Q: What does optB88-vdW//rev-vdW-DF2 give for Ru(PF$_{3}$)$_{2}$ on the (0001) surface of ruthenium (remark: the same calculation in rev-vdW-DF2 missed its lab check)?
A: The formation energy (against Ru(s), HF(g), PH3(g) and H2(g)) is -4.80 eV.

Q: What does HISS give for Cl interstitial in low-density amorphous InGaZnO$_{4}$ (4.75 g/cm³) (at a site hosting a chloride anion at q = -1, Cl coordinated to In (2.60 Å) and Ga (2.67 Å), E$_{F}$ = E$_{C}$, ½Cl$_{2}$ reference) (remark: a learned potential made the glass; not checked against measurements; one site in one model; includes a lasting rearrangement of the glass)?
A: The formation energy (charge -1) is -1.86 eV.

Q: What does rev-vdW-DF2 give for CH$_{3}$N(CH$_{2}$)NH$_{2}$ on the (110) surface of molybdenum (remark: this method missed its lab check)?
A: The formation energy (against CH4(g), NH3(g) and H2(g)) is 1.53 eV.

Q: What does r2SCAN+rVV10//rev-vdW-DF2 give for CH$_{2}$ on the (111) surface of rhodium (remark: the same calculation in rev-vdW-DF2 missed its lab check; the slab's lower magnetic state isn't used)?
A: The formation energy (against CH4(g) and H2(g)) is 0.62 eV.